First-principles data

GGA-PBEsol run on SnSeO in P3_1, #144, +1% biaxial strain parallel to (0001), zero out-of-plane strain finished: m_e* = 0.24 mₑ
r²SCAN run on Cs4AuH3 in Fmmm, #69, atomic ordering with Fmm2 symmetry finished: m_e* = 0.40 mₑ
GGA-PBEsol run on BaSrTi2Sn4O12 in I4mm, -1% biaxial strain in the (001) plane (remark: doubtful) finished: m_e* = 0.74 mₑ
HSE run on Ga3VO7 in R3m (remark: doubtful) finished: m_e* = 4.98 mₑ
GGA-PBEsol run on CdZn4Se3Te2 in Cm, +1.6% biaxial strain in the (001) plane finished: m_e* = 0.07 mₑ
GGA-PBEsol run on tetragonal SrHfO3 in I4/mcm, -1.5% uniaxial strain along [110] finished: m_e* = 0.64 mₑ
HSE run on GaAlBAs3 in Cm, #8 (remark: doubtful) finished: m_e* = 0.33 mₑ
GGA-PBEsol run on Ag3NO3Se in R3c finished: m_e* = 0.53 mₑ
r2SCAN+D3(BJ)-ATM run on C8H10P2 in P2_1/c, #14 (remark: doubtful) finished: m_e* = 1.54 mₑ
r²SCAN run on K2CdSiTe4 in Fmm2, #42, biaxial ε_∥ = +1.5%, (010) plane (remark: doubtful) finished: m_e* = 0.63 mₑ
GGA-PBEsol run on lithium trisilicate in Pbcm, #57, +1.6% [100] uniaxial strain finished: m_e* = 0.55 mₑ
r²SCAN run on C2H7N3O2 in P-1, #2, biaxial ε_∥ = -1.2%, (010) plane finished: m_e* = 3.36 mₑ
GGA-PBEsol run on Pb3CdS2Se2 in R3m, #160, biaxial ε_∥ = -2.25%, (11-20) plane (remark: doubtful) finished: m_e* = 0.20 mₑ
r²SCAN run on HfSn2SiO8 in Pmmn, #59 finished: m_e* = 0.32 mₑ
WC run on KInBr3 in R3, #146 finished: m_e* = 0.41 mₑ
PBEsol+D3(BJ) run on ordered Ga0.5Al0.5P0.5As0.5 in P3m1, #156, +3% biaxial strain parallel to (0001), zero out-of-plane strain finished: m_e* = 0.09 mₑ
r²SCAN run on Mg6Te5Se in C2/m, #12, [001]–[010] shear strain: +3.6% finished: m_e* = 0.25 mₑ
r²SCAN run on ordered PbZnS1.5Te0.5 in Amm2, #38, with the lattice vectors of Pb2Cd2S3Te finished: m_e* = 0.56 mₑ
GGA-PBEsol run on Sb2WO6 in C2/m, #12 finished: m_e* = 0.93 mₑ
r2SCAN+D3(BJ)-ATM run on C4Br4S3 in P-1, #2, biaxial ε_∥ = -1.5%, (010) plane (remark: doubtful) finished: m_e* = 1.39 mₑ
TASK run on barium magnesium tantalate in P-3m1, #164 finished: m_e* = 0.78 mₑ
rVV10 run on C2H4P4 in Cc, #9 finished: m_e* = 0.89 mₑ
GLLB-SC run on Cd2HgSnTe4 in P1, #1 finished: m_e* = 0.18 mₑ
r²SCAN run on ScGa3Al3N7 in Cm, #8, -4.5% [010] uniaxial strain finished: m_e* = 0.31 mₑ